First-principles data

Task: estimate the GGA-PBEsol result for the (1 0 0) surface plane of Cu-Zn-Al compound CuZnAl4 (I422) (9.1 Å thick film).
Answer: surface energy 1.22 J/m²

Task: estimate the MEAM (force field) result for the (1 0 0) surface plane of Co-Cu compound CoCu4 (C2/m) (7.3 Å thick film).
Answer: surface energy 1.44 J/m²

Task: estimate the PET-OMat-S (machine-learned potential) result for the (1 0 0) surface plane of ruthenium nickel germanide RuNiGe2 (Pmn21) (6.3 Å thick film).
Answer: surface energy 1.41 J/m²

Task: estimate the GGA-PBE result for the (10-10) surface plane of 2H-AlN (5.4 Å thick film).
Answer: surface energy 1.96 J/m²